Calculated properties

| crystal | symmetry | case | method | remark | result | lab value |
|---|---|---|---|---|---|---|
| Ca2In6Cd | P-3m1 | on the lattice of Sr2In6Cd | DFT (PBEsol) | - | DOS within ~0.2 eV of EF 0.416 states/eV per atom | - |
| silver aluminium diselenide | #72 | - | DFT (LDA) | doubtful: it includes the strain energy of another functional's geometry | heat of formation -0.48 eV/atom | - |
| HfTi3O8 | #8 | (100) biaxial strain, ε = -1% | DFT (r2SCAN) | - | average volume per atom 12.0 A^3/atom | - |
| RbLiTeBr4Cl2 | #5 | with the lattice vectors of CsLiTeBr4Cl2 | DFT (PBEsol) | doubtful | directionally averaged hole effective mass (harmonic mean) 6.608 m₀ | - |
| rutile NiF2 | P42/mnm | - | HSEsol | - | calculated energy band gap 5.71 eV | band gap 9.0 eV |
| BaSrHfS4 | #11 | - | DFT (r2SCAN) | - | directionally averaged hole effective mass (harmonic mean) 1.462 m₀ | - |
| CaFe2B2 | #139 | under an applied pressure of 2 GPa | DFT (r2SCAN) | - | net spin moment 0.40 μB per atom | - |
| beta-WB | Cmcm | +2.4% biaxial strain in the (001) plane | DFT (r2SCAN) | - | DOS within ~0.2 eV of EF 0.421 states/eV per atom; mean carrier speed at the Fermi energy 6.565 10⁵ m/s; strain energy 21.55 meV per atom; average in-plane normal stress (+ tensile, − compressive) 13.02 GPa | - |
| Pt5InGe | #123 | - | DFT (PBEsol) | - | lowest zone-centre optic mode frequency (negative when imaginary) 68.82 1/cm | - |
| β-silver aluminium oxide | - | (001) biaxial strain, ε = +1% | DD-PBE0 | - | calculated lowest direct band-gap energy E_dir 3.139 eV; optical transition energy (median) 10.60 eV | - |
| BaSrRu2O6 | #44 | -0.75% [001] uniaxial strain | PBEsol+DMFT | - | calculated energy band gap 0.00 eV | - |
| Sc4CoCu2Ga | #166 | (10-10) biaxial strain, ε = -2.4% | DFT (r2SCAN) | - | DOS within ~0.2 eV of EF 0.575 states/eV per atom; strain energy 10.59 meV per atom; average in-plane normal stress (+ tensile, − compressive) -4.245 GPa | - |